First-principles data

zinc-blende Si<sub>0.5</sub>Ge<sub>0.5</sub> (#216), complex of a boron substitutional on silicon and a missing silicon atom (B<sub>Si</sub>–v<sub>Si</sub>), an ordered alloy, charge 0, spin 1/2, about Cs symmetry, nucleus: Ge with 4 Si at 2.40 to 2.41 Å, 4.0 Å from the atom with the most spin, mean of 2 alike
functional: HSE
remark: the isotropic part lacks core polarization
a<sub>iso</sub>(⁷³Ge): -9.88 MHz
b(⁷³Ge) (hyperfine tensor with A∥ = a + 2b): -2.15 MHz

rutile GeO<sub>2</sub>, missing germanium atom (v<sub>Ge</sub>), charge -2, spin 1, about Ci symmetry, nucleus: Ge with 6 O at 1.74 to 1.96 Å, 1.9 Å from the atom with the most spin, mean of 2 alike
functional: DD-PBE0 on HSE06 geometries
remark: the isotropic part lacks core polarization
a<sub>iso</sub>(⁷³Ge): 5.41 MHz
b(⁷³Ge) (hyperfine tensor with A∥ = a + 2b): 0.14 MHz

Ge, germanium self-interstitial (Ge<sub>i</sub>), at the measured lattice, charge +1, spin 1/2, about Cs symmetry, nucleus: Ge with 4 Ge at 2.41 to 2.55 Å, part of the defect and with the most spin
functional: HSE
remark: this charge is never the stable one; the isotropic part lacks core polarization
a<sub>iso</sub>(⁷³Ge): -76.0 MHz
b(⁷³Ge) (hyperfine tensor with A∥ = a + 2b): -20.3 MHz